Computed values

Cs2CeInBr6 (Pmmn)
functional: r2SCAN+U
per-atom electron population of the occupied Cs(5p) states: 6.0
mean energy of the filled cesium 5p states measured from the valence band edge: -8.32 eV
per-atom electron population of the occupied Ce(5d) states: 1.7
per-atom electron population of the occupied Ce(4f) states: 1.2
mean energy of the filled cerium 4f states measured from the valence band edge: -0.14 eV
per-atom electron population of the occupied In(5s) states: 1.9

NaLiUSe3 (C2/m)
functional: r2SCAN
volume per atom: 24.8 Å^3/atom